{"formula": "cubic CdTe", "case": "substitutional Pb impurity at the Cd site, q = 0", "xc": "r²SCAN", "mean Bader charge on 4 Te atoms at 3.1 Å from the defect centre [e]": -0.63, "mean Bader charge on 11 Cd atoms at 4.7 Å from the defect centre [e]": 0.59, "mean Bader charge on 4 Te atoms at 5.4 Å from the defect centre [e]": -0.60}
{"formula": "amorphous SiO2 (4.1 F nm⁻²)", "case": "ligand transfer F* + CCl4 → Cl* + CFCl3, which hands Cl to a top Si atom (originally bonded to 3 O and 1 F), lateral cell area of 1.45 nm²", "xc": "r2SCAN+rVV10", "remark": "one patch of a glass that a learned potential made; the saddle covers only part of the step; the saddle may be that of another motion; the surface is metastable, as it has a lower form", "zero-point vibrational energy correction to the barrier from the adsorbed state [eV]": -0.01, "ZPVE correction to the saddle-point energy relative to isolated reactants [eV]": 0.01}
{"formula": "α-Al2O3", "sg": "R-3c", "case": "substitutional Zr impurity at the Al site complexed with a substitutional Ca impurity at the Al site, charge -1, spin 1/2, about C3 symmetry, nucleus: Ca with 6 O at 2.09 to 2.29 Å, part of the defect, 2.84 Å from the atom with the most spin", "xc": "r2SCAN on HSE06 geometries", "C_Q(⁴³Ca) [MHz]": -4.42, "N↑ − N↓ in the atom's Voronoi cell [electrons]": 0.056}
{"formula": "reaction Al(CH3CH(CH2)CH3)3* → Al(CH3CH(CH2)CH3)2* + CH3CH(CH2)CH3* on Al-terminated θ-CuAl2(001) precovered with 7.1 Cl per nm²", "case": "simulation cell of 1.83 nm² in the surface plane", "xc": "harmonic transition-state theory on RPBE//rev-vdW-DF2", "remark": "the surface itself rearranges; the layer rearranges into a higher form than its reference, and a lower one may exist; any barrier to entering the layer is left out; may be too fast, as any rise to the separated fragments isn't counted", "log10 of the reactive sticking probability at 300 °C, assuming no blocking by the layer": -32.1}
{"formula": "amorphous Ga-Zn mixed oxide with a molar Ga-to-Zn ratio of 1:2", "case": "Zn atom (bonded to 4 O at 1.91 to 2.11 Å), quenched structure 4, no defects", "xc": "HSE06 on r2SCAN geometries", "remark": "such values missed their lab check; a learned potential made the glass", "C_Q(⁶⁷Zn) [MHz]": 24.7}
{"formula": "Si GB diffusion in fcc Rh (along the Σ7 (321)[-111] symmetric tilt GB)", "xc": "RPBE", "remark": "the same calculation in r2SCAN missed its lab check; may depend on the cell's width", "activation energy difference relative to bulk diffusion, along the easiest direction [eV]": -0.68, "difference between grain-boundary and bulk activation energies plus segregation energy (lowest-barrier direction) [eV]": -1.52}
{"formula": "InAs", "sg": "F-43m", "case": "under negative hydrostatic pressure", "xc": "RPBE", "remark": "not checked against measurements", "first-peak true stress of the perfect crystal under hydrostatic tensile loading [GPa]": 6.39, "mean linear engineering strain corresponding to the ideal strength [%]": 14}
{"formula": "freestanding rutile-type TiO2 (P42/mnm) nanosheet with (110) faces and a thickness of 6 cation layers", "case": "unpassivated slab, 2×1 in-plane supercell, 1 Ba in place of Ti and 1 missing O per 38 Å², dopants in the second cation plane", "xc": "r2SCAN+rVV10", "remark": "not checked against measurements", "site-averaged barium effective coordination number": 10.4, "average Ba bond length [Å]": 2.820, "average Bader effective charge of Ba [e]": 1.63, "separation of the closest Ba–V_O pair [Å]": 0.32, "mean change in the vectors of bonds distant from the dopant sites [Å]": 0.05}
{"formula": "m-phase ZrO2 (P21/c) containing magnesium at 6.25% and molybdenum at 6.25% of all cations", "case": "relaxed lattice parameters and positions (zero stress), one Zr28Mg2Mo2O64 SQS, no configurational averaging", "xc": "HSE06 on r2SCAN+rVV10 geometries", "remark": "not checked against measurements", "computed band gap E_g (counting any defect levels) [eV]": 3.15}
{"formula": "monoclinic ZrO2", "sg": "P2_1/c", "case": "H interstitial complexed with a substitutional Ta impurity at the Zr site, minimum-energy configuration at every charge state", "xc": "DD-r2SCAN", "remark": "the pair may not be bound; not checked against measurements", "(2+/0) thermodynamic transition level above the valence band edge [eV]": 4.10, "d(E_T − E_V)/dp, +2/0 level [meV/GPa]": 7, "d[E_C − ε(+2/0)]/dP [meV/GPa]": -5}
{"formula": "Sc-O bond breaking by acid hydrolysis (H3O⁺, aqueous) in the Sc(OH)F(H2O)-OSc(OH)2(H2O) cluster model of Sc2O3", "case": "hydrolytic pathway, 1 M etchant, 3 added explicit waters", "xc": "LC-ωPBE-D3(BJ)/SMD//B3LYP-D4", "remark": "this method missed its lab check; the metal has fewer neighbors than in many solids, so may react far more easily than its film; the metal may hold too few waters; ωB97M-V's barriers on metals are below measured ones; forms with a further bridge, which can be much lower, were left out", "Gibbs energy of activation at 25 °C taken as the largest increase from the reactants or any preceding minimum [kJ mol⁻¹]": 43.2, "log10 k (Eyring, per bond, k in s⁻¹, 25 °C, 1 M etchant)": 5.2}
{"formula": "amorphous multicomponent oxide with In, Ga and Zn cations in a mole ratio of 3:1:2", "case": "In atom (with a share of the trapped electrons; neighbours O at 2.13, 2.21, 2.28 and 2.43 Å; H at 2.22 Å; nearest metal In at 2.73 Å; 1.96 Å from the defect) at an O vacancy holding one H (charge -1; as H on metal; the missing O was bonded to 3 In and 1 Ga; nearest metals In at 2.0 Å, Ga at 2.1 Å, In at 2.2 Å, In at 2.2 Å and Zn at 3.3 Å)", "xc": "HSE06 ΔSCF on r2SCAN geometries", "remark": "not checked against measurements; a learned potential made the glass; it may ionize in a larger cell; metals trap two of the electrons, and in HSE06 such forms are almost never as stable as charge +1; without the cell's charged background, about 0.2 eV higher per unit of positive charge", "In 3d chemical shift in binding energy, referenced to the average of all In sites in the defect-free film [eV]": -0.53}
{"formula": "Pd2Si", "sg": "P-62m", "case": "Ti migration by the interstitial mechanism", "xc": "r²SCAN", "remark": "not checked against measurements", "diffusion barrier along [001] [eV]": 2.45, "upper bound on the barrier to 3D long-range migration, E_m [eV]": 3.62, "formation energy of the highest transition state for Ti migration, referenced to bulk Ti [eV]": 2.50}
{"formula": "CH2NCH(ads) → CHNCH(ads) + H(ads) on the Pt(111) surface", "xc": "RPBE//rev-vdW-DF2", "remark": "not checked against measurements", "ΔE_rxn (species adsorbed separately) [eV]": 0.18}
{"formula": "uncovered (100) face of Si0.5Ge0.5, reconstructed into asymmetric dimers with primitive (2×2) periodicity", "case": "C atom (in C5MoO5; bonded to O and Mo; one of 5 alike) of reacted Mo(CO)6 (split into C5MoO5 (on Ge and Si) and CO (on Si)), adsorbed at an areal density of 0.82/nm²", "xc": "HSE06 ΔSCF on r2SCAN+rVV10 geometries", "remark": "not checked against measurements; one random arrangement of the alloy; other products may be lower; less sure, as electrons probably drifted into a level that the hole pulls down", "C 1s CLS relative to the C bonded to O and Mo in gas-phase molybdenum hexacarbonyl [eV]": -1.81}
{"formula": "bare Cu(100) substrate", "case": "ordered monolayer of the carboxylic acid C13H10O2 (R-COOH → RCOO* + ½ H2, R = biphenyl-4-yl), coverage 4.51 molecules nm⁻², 2 per surface cell", "xc": "rev-vdW-DF2", "remark": "this kind of calculation missed its lab check", "d_SAM (top uncoated-surface atom to top adsorbate atom, excl. H) [Å]": 11.0}